Calculated properties

r2SCAN gives SrTiSiO5 (C2/c) a bulk modulus of 140 GPa. r²SCAN+U predicts that Cu2TlNaF8 (I422) has a volume of 12.1 Å³ per atom. r²SCAN+rVV10 gives ThPuBr5 (P21/m) a states at the Fermi level per eV per atom of its element (Th 6d) of 0.18, a states at the Fermi level per eV per atom of its element (Th 5f) of 0.48, a states at the Fermi level per eV per atom of its element (Pu 6d) of 0.19, a states at the Fermi level per eV per atom of its element (Pu 5f) of 2.59 and a states at the Fermi level per eV per atom of its element (Br 4p) of 0.021. r²SCAN+rVV10 gives AlGd2SiI2 (P3m1) an electrons per atom (filled shells, Gd 5d) of 2.2, an electrons per atom (filled shells, Gd 4f) of 7.1, a band centre from the Fermi level (filled shells, Gd 4f) of -5.80 eV, an electrons per atom (filled shells, Al 3p) of 2.2, an electrons per atom (filled shells, Si 3p) of 3.0 and a band centre from the Fermi level (filled shells, Si 3p) of -3.50 eV. r2SCAN gives Y2CaSrS4 (P2/m) a states at the Fermi level of 0.34 per eV per atom. r2SCAN predicts that CoCu4Ge2S7 (C2) has a volume of 18.2 Å³ per atom. r2SCAN gives Al2Nb (Cmcm) a nearest neighbours (Al–Al) of 2.71 Å and a nearest neighbours (Nb–Al) of 2.71 Å. r2SCAN predicts that Ga2IrLa (P2_1/m) has a states at the Fermi level per eV per atom of its element (La 5d) of 0.77, a states at the Fermi level per eV per atom of its element (La 4f) of 0.078, a states at the Fermi level per eV per atom of its element (Ir 5d) of 0.43, a states at the Fermi level per eV per atom of its element (Ga 4s) of 0.060 and a states at the Fermi level per eV per atom of its element (Ga 4p) of 0.40. r2SCAN gives Ca2NiCu2 (Immm) a unscreened plasma energy of free electrons of 4.72 eV, a least unscreened plasma energy over polarisations of 3.76 eV, a lowest plasmon of 7.29 eV, a plasmonic quality −ε1/ε2 at 633 nm of 0.61, a sunlight absorbed by an opaque piece of 39 % and a daylight through a 10 nm film of 37 %. r²SCAN+rVV10 predicts that ZnPb2O2I2 (C2/m) has a hole density of states mass of 1.4 m_e, an effective density of valence states at 300 K of 4e+19 per cm³ and a distance to the next valence band of 0.14 eV. r²SCAN+rVV10 gives Ca2CdSnCl8 (P2/m) a nearest neighbours (Cd–Cl) of 2.62 Å, a nearest neighbours (Ca–Cl) of 2.73 Å and a nearest neighbours (Sn–Cl) of 2.81 Å. r2SCAN gives Ca3Hf2ZrAs6 (C2/m) a states at the Fermi level per eV per atom of its element (Ca 3d) of 0.076, a states at the Fermi level per eV per atom of its element (Hf 5d) of 0.16, a states at the Fermi level per eV per atom of its element (Zr 4d) of 0.21, a states at the Fermi level per eV per atom of its element (As 4s) of 0.001 and a states at the Fermi level per eV per atom of its element (As 4p) of 0.092. r2SCAN predicts that ZnCo8Sc3 (R3m) has a resistivity times mean free path along worst axis of 19.5 ×10⁻¹⁶ Ω m² and a spin polarisation of current of 49 %. r2SCAN gives HgMgBaCl6 (P312) a r2SCAN gap without the coupling of 3.40 eV. r2SCAN gives IrLaBa3O6 (R-3c) a hole mass (in the ab plane) of 4.4 m_e and a hole mass (along c) of 3.4 m_e. r2SCAN gives Ag2Pd3Y (Cmmm) an electrons per atom (filled shells, Y 4d) of 2.0, a band centre from the Fermi level (filled shells, Y 4d) of -3.03 eV, an electrons per atom (filled shells, Pd 4d) of 9.4, a band centre from the Fermi level (filled shells, Pd 4d) of -2.69 eV, an electrons per atom (filled shells, Ag 4d) of 9.8 and a band centre from the Fermi level (filled shells, Ag 4d) of -4.77 eV.